Crystal; Space group; Method; Result
tetragonal NdBi₂O₄Cl; P4/mmm; DFT-r2SCAN; "mean Bader atomic volume of neodymium 15.7 Å³; mean Bader atomic volume of bismuth 20.3 Å³; mean Bader atomic volume of oxygen 13.6 Å³; mean Bader atomic volume of chlorine 29.2 Å³"
monoclinic Cd₂Sn₂SbP₃; C2; r2SCAN+rVV10; "mean Bader atomic volume of cadmium 22.7 Å³; mean Bader atomic volume of tin 24.2 Å³; mean Bader atomic volume of antimony 37.2 Å³; mean Bader atomic volume of phosphorus 29.0 Å³"
PtAl3; Cmcm; DFT-r2SCAN; "mean Bader atomic volume of platinum 36.5 Å³; mean Bader atomic volume of aluminum 9.6 Å³"
trigonal HfNb₃C₂As₂; P3m1; DFT-r2SCAN; "mean Bader atomic volume of hafnium 12.3 Å³; mean Bader atomic volume of niobium 12.6 Å³; mean Bader atomic volume of carbon 12.6 Å³; mean Bader atomic volume of arsenic 21.0 Å³"
monoclinic MnRhTiS₄; Cm; DFT-r2SCAN; "mean Bader atomic volume of manganese 10.9 Å³; mean Bader atomic volume of rhodium 14.2 Å³; mean Bader atomic volume of titanium 9.0 Å³; mean Bader atomic volume of sulfur 21.6 Å³"
rhombohedral LiZnF₃; R3c; DFT-r2SCAN; "mean Bader atomic volume of lithium 2.9 Å³; mean Bader atomic volume of zinc 8.6 Å³; mean Bader atomic volume of fluorine 13.2 Å³"
Bi3CoO6; Cmc21; r2SCAN+U; "mean Bader atomic volume of bismuth 18.7 Å³; mean Bader atomic volume of cobalt 10.7 Å³; mean Bader atomic volume of oxygen 14.5 Å³"
In2SeS2; I41md; r2SCAN+rVV10; "mean Bader atomic volume of indium 19.4 Å³; mean Bader atomic volume of selenium 45.1 Å³; mean Bader atomic volume of sulfur 32.8 Å³"
orthorhombic V₂MoRh; Cmcm; DFT-r2SCAN; "mean Bader atomic volume of vanadium 10.1 Å³; mean Bader atomic volume of molybdenum 17.1 Å³; mean Bader atomic volume of rhodium 18.4 Å³"
trigonal BaNbTeO₆; P-31c; DFT-r2SCAN; "mean Bader atomic volume of barium 26.2 Å³; mean Bader atomic volume of niobium 9.5 Å³; mean Bader atomic volume of tellurium 10.7 Å³; mean Bader atomic volume of oxygen 16.4 Å³"
orthorhombic HfRhAs; Pnma; DFT-r2SCAN; "mean Bader atomic volume of hafnium 13.4 Å³; mean Bader atomic volume of rhodium 17.3 Å³; mean Bader atomic volume of arsenic 17.8 Å³"
orthorhombic CaMgPtGa; Amm2; DFT-r2SCAN; "mean Bader atomic volume of calcium 14.5 Å³; mean Bader atomic volume of magnesium 8.5 Å³; mean Bader atomic volume of platinum 35.2 Å³; mean Bader atomic volume of gallium 24.7 Å³"
monoclinic C₉H₁₅F₆N₃O₃PRe; P2₁; r2SCAN+rVV10; "mean Bader atomic volume of nitrogen 9.9 Å³; mean Bader atomic volume of hydrogen 5.5 Å³; mean Bader atomic volume of rhenium 13.8 Å³; mean Bader atomic volume of carbon 8.8 Å³; mean Bader atomic volume of phosphorus 2.1 Å³; mean Bader atomic volume of oxygen 19.9 Å³"
triclinic C₁₃H₂₀O₆S; P-1; r2SCAN+rVV10; "mean Bader atomic volume of carbon 7.2 Å³; mean Bader atomic volume of hydrogen 5.7 Å³; mean Bader atomic volume of oxygen 16.2 Å³; mean Bader atomic volume of sulfur 6.8 Å³"
orthorhombic Cs₃AuS; Pnma; r2SCAN+rVV10; "mean Bader atomic volume of cesium 40.0 Å³; mean Bader atomic volume of gold 47.3 Å³; mean Bader atomic volume of sulfur 42.9 Å³"
HfIr2Pd; P4/mmm; DFT-r2SCAN; "mean Bader atomic volume of hafnium 11.2 Å³; mean Bader atomic volume of iridium 17.7 Å³; mean Bader atomic volume of palladium 15.0 Å³"